Formula, System, Functional, Remark, Result
Si-terminated bare CoSi₂(111) surface (outermost trilayer Si-Co-Si), "surface Co atom (bonded to 7 Si, and to Si of the adsorbate; 0.5 Å below the adsorbate-free surface's top heavy atom; one of 2 alike) beside reacted Si2H6 (split into SiH3 (on Co) and SiH3 (on Co and Si)), adsorption density 0.91 nm⁻²", PBEsol ΔSCF on r2SCAN+rVV10 geometries, "its lab check passed, but had no case like this; other products may be lower", binding energy offset of the cobalt 2p3/2 photoemission peak from the substrate's own peak -0.02 eV
bare Co(0001), "surface Co atom (bonded to 9 Co, and to C of the adsorbate; level with the adsorbate-free surface's top heavy atom; one of 6 alike) beside reacted GaMe3 (split into CH3Ga (on Co) and 2 × CH3 (on Co)), coverage 1.19 per nm²", r2SCAN ΔSCF on r2SCAN+rVV10 geometries, "its lab check passed, but had no case like this; other products may be lower; about the mean of a spin-split line", binding energy offset of the cobalt 2p3/2 photoemission peak from the substrate's own peak -0.05 eV; initial-state term of ΔEB(Co 2p3/2) relative to the substrate line -0.08 eV; final-state contribution to the Co 2p3/2 core-level shift relative to the substrate peak 0.03 eV